DFT results

As5Ga2In4P in Cm
functional: PW91
remark: doubtful: it includes the strain energy of another functional's geometry
formation energy: -0.3 eV/atom

KS2Y in R-3m
functional: PET-MAD-S 1.6 (machine-learned potential)
formation energy: -2.2 eV/atom

ordered Si0.5Ge0.5CO4 in P1
functional: rev-vdW-DF2
remark: doubtful: it includes the strain energy of another functional's geometry
formation energy: -1.6 eV/atom

sulvanite-type Cu3Se4Ta in P-43m
functional: PBEsol
formation energy: -0.5 eV/atom

ordered LiFeP0.5Sb0.25As0.25 in I4mm
functional: PBEsol
formation energy: -0.5 eV/atom

ordered In0.6Ga0.4P0.6As0.4 in R3m
functional: PBE
formation energy: -0.3 eV/atom

Mo3S4SeTe in Cm
functional: PET-OMat-S+D3(BJ) (machine-learned potential)
formation energy: -0.8 eV/atom

AuK2Sb in Cmcm
functional: PBE
formation energy: -0.5 eV/atom

P2Zr in Pnma
functional: BLYP
remark: doubtful: it includes the strain energy of another functional's geometry
formation energy: -0.8 eV/atom

w-InN
functional: revPBE+D3(BJ)
remark: doubtful: it includes the strain energy of another functional's geometry
formation energy: -0.1 eV/atom
measured: formation enthalpy = -4.2 kcal/mol (298 K)

Fe2GaAs in P21
functional: LDA
formation energy: -0.2 eV/atom

BiGe2Sb3Te8 in Pm, freestanding sheet, 1 ML
functional: SevenNet-l3i5 (machine-learned potential)
remark: doubtful: it includes the strain energy of another functional's geometry
formation energy: -0.1 eV/atom

ordered Ta0.5Nb0.5C in P-6m2
functional: r2SCAN
formation energy: -0.6 eV/atom

ordered Ge0.5Sn0.25Si0.25O2 in P1
functional: LAK
remark: doubtful: it includes the strain energy of another functional's geometry
formation energy: -2.0 eV/atom

ordered PbMo0.5W0.5O4 in I-4
functional: LDA
formation energy: -2.2 eV/atom

ordered Al0.3In0.5Ga0.2As in Pm
functional: PBEsol
formation energy: -0.3 eV/atom

Cd2MgSeTe2 in P3m1
functional: WC
remark: doubtful: it includes the strain energy of another functional's geometry
formation energy: -0.6 eV/atom

In2Ga2S3Te in Cm
functional: PET-OMAD-S+D3(BJ) (machine-learned potential)
formation energy: -0.5 eV/atom

BP in P63/mmc, freestanding sheet, 1 ML
functional: rev-vdW-DF2
formation energy: 0.1 eV/atom

CN3Nb3Ta in Pmm2
functional: SevenNet-0 (machine-learned potential)
formation energy: -0.8 eV/atom

AgCl6CsInK in F-43m
functional: PBEsol
formation energy: -1.4 eV/atom

CN5Ti6 in P2/m
functional: PBEsol
formation energy: -1.8 eV/atom

GeO4Zr in Cmmm
functional: r2SCAN
formation energy: -2.7 eV/atom

BiI3, freestanding sheet
functional: SCAN
remark: doubtful: it includes the strain energy of another functional's geometry
formation energy: -0.6 eV/atom